Simulation summary

Compound & Space group & System & Theory & Remark & Result \\
\hline
ScGaAlN3 & Imm2 & - & DFT-PBE & - & direction-averaged optical dielectric constant 8.027; long-wavelength index of refraction (isotropic average) 2.833 \\
Mo$_2$W & #69 & - & DFT-PBEsol & - & a 3.138 Å; cell parameter along the b axis 4.439 Å; unit-cell parameter c 13.30 Å; calculated density 13.47 g cm⁻³; mean nearest-neighbour (NN) spacing 2.711 Å; shortest Mo–neighbor distance in the first coordination shell 2.707 Å \\
MoTiSi$_2$ & #25 & -1.5% (001) biaxial strain & DFT (LDA) & - & DOS within ~0.2 eV of E$_F$ 0.464 states/eV per atom; average band velocity magnitude at E$_F$ 5.131 10⁵ m/s; elastic strain energy 6.152 meV/atom; avg. in-plane stress (+ = tension) -4.461 GPa \\
SnScSe$_2$I & #119 & - & DFT-PBEsol & - & C33 76.37 GPa; C44 7.45 GPa; direction-averaged hole mass m$_h$ (harmonic mean) 0.205 m_e \\
zircon (ZrSiO$_4$) & - & -3% uniaxial strain parallel to [110] & DFT-r2SCAN & - & elastic strain energy 4.882 meV/atom; uniaxial stress (tension positive) -4.706 GPa \\
AuAg3In & R3m & -1.5% biaxial strain in the (0001) plane & WC & doubtful & DOS within ~0.2 eV of E$_F$ 0.325 states/eV per atom \\
HgP$_4$ & #92 & - & DFT-PBEsol & - & cell volume per atom 20.5 Å³ per atom \\
AgPdLi$_2$ & #225 & - & DFT (LDA) & - & a 5.916 Å; calculated density 7.320 g cm⁻³; mean nearest-neighbour (NN) spacing 2.562 Å \\
LiAg3Cl4 & P-43m & - & DFT-PBE & - & bulk elastic modulus 28 GPa \\
Mn$_2$SrAs$_2$ & #164 & ferromagnetic (11$\bar{2}$0) planes stacked antiferromagnetically & DFT-PBEsol & doubtful & energy relative to the FM-initialized state -148.8 meV per Mn atom \\
CrMoN2 & R-3m & - & SevenNet-l3i5 (machine-learned potential) & not the ground state; doubtful: it relaxed to a cell whose proportions differ from the given one's by over 8% & formation enthalpy -0.28 eV/atom \\
TiWS2Se2 & P3m1 & - & PBE+D3(BJ) & - & cell volume per atom 19.1 Å³ per atom \\